Calculations on a (101)-oriented surface of rubidium calcium chloride (RbCaCl3) in #127 (8.7 Å thick layer) with LDA (remark: doubtful: it includes the strain energy of another functional's geometry) yield a surface formation energy of 0.38 J m⁻².